clean Ru(0001) surface, reaction C6H6N* + H2 → aniline + H* at a full inhibitor layer of aniline (bound by aniline → C6H6N* + ½ H2; 1.9 per nm²), at a gas pressure of 10 Pa, in a 1.57 nm² simulation cell by transition-state theory on r2SCAN+rVV10 (remark: this method missed its lab check on layers' densities and losses; the loss may only thin the layer) → common logarithm of the net per-site reaction rate in s⁻¹ at 150 °C, competition from other reactions ignored -14.9, common logarithm of the net per-site reaction rate in s⁻¹ at 250 °C, competition from other reactions ignored -10.3, common logarithm of the net per-site reaction rate in s⁻¹ at 350 °C, competition from other reactions ignored -7.3, common logarithm of the net per-site reaction rate in s⁻¹ at 450 °C, competition from other reactions ignored -5.1
amorphous Si3N4 with 4.3×10¹⁴ cm⁻² NH2 and 4.3×10¹⁴ cm⁻² NH, reaction C2F3O2* + H2 → CF3COOH + H* at a full inhibitor layer of CF3COOH (bound by CF3COOH + NH2* → C2O2F3* + NH3; 3.4 per nm²), at a gas pressure of 10 Pa, in a 1.16 nm² simulation cell by transition-state theory on ωB97M-V//r2SCAN+rVV10 (remark: r2SCAN+rVV10 missed its lab check on layers' densities and losses; its edge-sharing tetrahedra may be unusually reactive; one patch of a glass that a learned potential made; the loss may only thin the layer; the slab has a lower form) → common logarithm of the net per-site reaction rate in s⁻¹ at 150 °C, competition from other reactions ignored -23.3, common logarithm of the net per-site reaction rate in s⁻¹ at 250 °C, competition from other reactions ignored -18.4, common logarithm of the net per-site reaction rate in s⁻¹ at 350 °C, competition from other reactions ignored -15.1, common logarithm of the net per-site reaction rate in s⁻¹ at 450 °C, competition from other reactions ignored -12.7
OH-terminated amorphous SiO2 (4.1 OH nm⁻²), reaction O-H* + HfCp(NMe2)3 → O-Hf(C5H5)(NMe2)2* + HNMe2 (HfCp(NMe2)3 = (cyclopentadienyl)tris(dimethylamido)hafnium) at a full inhibitor layer of butyltrihydroxysilane (bound by Si(nBu)(OH)3 + H* → SiC4H11O2* + H2O; 2.8 per nm²), at a gas pressure of 10 Pa, in a 1.45 nm² simulation cell by transition-state theory on optB88-vdW//r2SCAN+rVV10 (remark: not checked against measurements; an unconfirmed saddle; one patch of a glass that a learned potential made; the separated products may be too high; the slab has a lower form; with estimated vibrations) → common logarithm of the net per-site reaction rate in s⁻¹ at 150 °C, competition from other reactions ignored -6.4, common logarithm of the net per-site reaction rate in s⁻¹ at 250 °C, competition from other reactions ignored -6.0, common logarithm of the net per-site reaction rate in s⁻¹ at 350 °C, competition from other reactions ignored -5.9
clean Mo(110) surface, reaction MoCl5 → MoCl4* + Cl* at a full inhibitor layer of hexafluoroacetylacetone (enol) (bound by Hhfac → C5HO2F6* + ½ H2; 2.6 per nm²), at a gas pressure of 10 Pa, in a 1.54 nm² simulation cell by transition-state theory on r2SCAN+rVV10 (remark: not checked against measurements; from a constrained structure, not a true saddle; the product can fall back, so it assumes a further step that takes 1 s; the top may be a constrained point on the way into the layer; with estimated vibrations) → common logarithm of the net per-site reaction rate in s⁻¹ at 250 °C, competition from other reactions ignored -3.0, common logarithm of the net per-site reaction rate in s⁻¹ at 400 °C, competition from other reactions ignored -5.0, common logarithm of the net per-site reaction rate in s⁻¹ at 550 °C, competition from other reactions ignored -6.6
pristine (100) surface of TiN, reaction [C4H9S]* + Zr(NMe2)4 → NMe2* + [C4H9S]Zr(NMe2)3 (Zr(NMe2)4 = tetrakis(dimethylamido)zirconium) at a full inhibitor layer of butanethiol (bound by BuSH → C4H9S* + ½ H2; 5.6 per nm²), at a gas pressure of 10 Pa, in a 1.78 nm² simulation cell by transition-state theory on optB88-vdW//r2SCAN+rVV10 (remark: not checked against measurements; from a constrained structure, not a true saddle; the final products' energy is unknown; the reference layer relaxed to a lower form; with estimated vibrations) → common logarithm of the net per-site reaction rate in s⁻¹ at 150 °C, competition from other reactions ignored -76.7, common logarithm of the net per-site reaction rate in s⁻¹ at 250 °C, competition from other reactions ignored -63.5, common logarithm of the net per-site reaction rate in s⁻¹ at 350 °C, competition from other reactions ignored -54.5
clean W(110) surface, reaction HfCl4 → HfCl3* + Cl* at a full inhibitor layer of methanethiol (bound by MeSH → CH3S* + ½ H2; 8.1 per nm²), less one molecule per cell,, at a gas pressure of 10 Pa, in a 1.48 nm² simulation cell by transition-state theory on optB88-vdW//r2SCAN+rVV10 (remark: not checked against measurements; a higher saddle may lie on the way; a lower path may exist; a product has no bond to the surface, and might desorb; an unconfirmed saddle; other bonds change too; the inhibitors move aside, over an unknown barrier; the product can fall back, so it assumes a further step that takes 1 s; the reference layer relaxed to a lower form; with estimated vibrations) → common logarithm of the net per-site reaction rate in s⁻¹ at 150 °C, competition from other reactions ignored -7.7, common logarithm of the net per-site reaction rate in s⁻¹ at 250 °C, competition from other reactions ignored -8.9, common logarithm of the net per-site reaction rate in s⁻¹ at 350 °C, competition from other reactions ignored -9.7
OH-terminated amorphous Al2O3 (7.2 OH nm⁻²), reaction O-[C3H9Si]* + MoO2Cl2 → O-MoOCl2(O[C3H9Si])* at a full inhibitor layer of (dimethylamino)trimethylsilane (bound by SiMe3(NMe2) + H* → SiC3H9* + C2H7N; 2.7 per nm²), less one molecule per cell,, at a gas pressure of 10 Pa, in a 1.11 nm² simulation cell by transition-state theory on optB88-vdW//r2SCAN+rVV10 (remark: not checked against measurements; from a constrained structure, not a true saddle; one patch of a glass that a learned potential made; the product can fall back, so it assumes a further step that takes 1 s; the slab has a lower form; with estimated vibrations) → common logarithm of the net per-site reaction rate in s⁻¹ at 250 °C, competition from other reactions ignored -3.2, common logarithm of the net per-site reaction rate in s⁻¹ at 400 °C, competition from other reactions ignored -3.3, common logarithm of the net per-site reaction rate in s⁻¹ at 550 °C, competition from other reactions ignored -5.1
OH-terminated amorphous HfO2 (6.7 OH nm⁻²), reaction Ru(tmm)(CO)3 → Ru(tmm)(CO)2* + CO (Ru(tmm)(CO)3 = tricarbonyl(trimethylenemethane)ruthenium) at a full inhibitor layer of aniline (bound by aniline + OH* → C6H6N* + H2O; 4.2 per nm²), at a gas pressure of 10 Pa, in a 1.19 nm² simulation cell by transition-state theory on HSE06-D3(BJ)//r2SCAN+rVV10 (remark: not checked against measurements; a surface atom is drawn up, over an unknown barrier; from a constrained structure, not a true saddle; one patch of a glass that a learned potential made; the final products' energy is unknown; with estimated vibrations) → common logarithm of the net per-site reaction rate in s⁻¹ at 150 °C, competition from other reactions ignored -39.4, common logarithm of the net per-site reaction rate in s⁻¹ at 250 °C, competition from other reactions ignored -31.9, common logarithm of the net per-site reaction rate in s⁻¹ at 350 °C, competition from other reactions ignored -26.9